DFT results

SbSeCl, S_{Se} in a sheet, 1 in 10 | HSE06 (remark: doubtful: it includes the strain energy of another functional's geometry) | substitution energy 0.05 eV
Pb6S2Se3Te (C2/m, monoclinic) | HSE06 (remark: doubtful: it includes the strain energy of another functional's geometry) | formation enthalpy -0.55 eV per atom
TaZn3 (P63/mmc), (10-10) surface, 11.9 Å film | PBEsol | DOS near EF (about ±0.2 eV) 0.457 states/eV per atom
Ca2Ni3ZnSi4 (C222, orthorhombic), Fe_{Ni} (4-fold site), 1 in 9 | HSE06 (remark: doubtful) | substitution energy 0.61 eV
Nb5W2 (I4/mmm), neutral W vacancy, 35-atom cell | r2SCAN (remark: doubtful: the result may have an error that comes from the set-up or the analysis) | mean outward relaxation of the nearest neighbours around the defect -0.021 angstrom
HgZn3Te4 (Pmn21), Bi substituting for Te (site 1 of 3), 1 in 16 | MACE-MPA-0 (machine-learned potential) | substitution energy 1.42 eV
K4RhO5 (I4, tetragonal) | HSE06 | unit-cell parameter a 8.095 angstrom | lattice parameter c 5.423 angstrom
ordered LuPt5As0.5P0.5 (I4/mmm, tetragonal) | PBEsol | mean atomic volume 16.1 Å³ per atom
V3Mo2Rh (P4/mmm) | BEEF-vdW (remark: doubtful: it includes the strain energy of another functional's geometry) | formation enthalpy -0.19 eV per atom
Cs2U2O7 (C2/m, monoclinic), V_{U}×, 33-atom cell | r2SCAN (remark: doubtful) | total magnetization of the cell 2 μ_B
NbWMo (110) surface (C2/m, monoclinic), 7.8 Å film | PBEsol | DOS near EF (about ±0.2 eV) 0.906 states/eV per atom
ZrNbPd12Sb2 (I4/mmm, tetragonal) | r2SCAN | DOS near EF (about ±0.4 eV) 0.462 states/eV per atom | energy of mixing ΔE_mix (reference states: ZrPd6Sb and NbPd6Sb, both in space group P4/mmm) -1.348 meV per atom
beta-Y2Si2O7, La_{Y}, 1 in 6 | r2SCAN+D3(BJ)-ATM | substitution energy 0.39 eV
SrAu2SnS4 (I222, orthorhombic) | BEEF-vdW | mean atomic volume 27.5 Å³ per atom
Sr2ScZrO6 (C2/m, monoclinic), F_{O} (3-fold site), 1 in 18 | HSE06 | substitution energy -4.50 eV
PdCd, (110) film, about 11 Å thick, with Hg for the outermost Cd | LDA (remark: doubtful) | DOS near EF (about ±0.2 eV) 0.452 states/eV per atom
ordered Hg0.75Zn0.25Te (R3m, rhombohedral), Ga_{Hg} (site 3 of 3), 1 in 12 | HSE06 | theoretical HOMO-LUMO gap 0.000 eV
Pd3InAs (P1), neutral Pd vacancy (site 6 of 6), 30-atom cell, from the pure elements | PET-OMat-S (machine-learned potential) | formation enthalpy 1.31 eV
AgTl3Te2 (010) surface (P21/c, monoclinic), 11.1 Å film | HSE06 (remark: doubtful: differences from other cells or methods may come from unequal k-meshes, smearings or other settings) | theoretical smallest direct gap 1.367 eV
MnGa12 (Im-3), Co substituting for Mn, 1 in 4 | r2SCAN (remark: doubtful) | DOS near EF (about ±0.4 eV) 0.373 states/eV per atom | spin polarization P close to the Fermi level -8.83 %
AgCo4MnTe7Se (R3m, rhombohedral) | PBEsol | total magnetic moment per atom 0.28 Bohr magnetons per atom
ordered TaWS1.5Se2.5 (P3m1, trigonal), V_{W}× (site 2 of 2), 48-atom cell, from the pure elements | optB88-vdW (remark: doubtful: it includes the strain energy of another functional's geometry) | formation enthalpy 4.83 eV
OsGa2 (Fddd, orthorhombic) | HSE06 | theoretical band-gap energy 1.31 eV
FePt4Pd4 (I4/mmm), (100) surface, 8.2 Å film | PBEsol | DOS near EF (about ±0.2 eV) 1.347 states/eV per atom | spin polarization P close to the Fermi level -11.05 % | maximum local spin moment 3.287 μ_B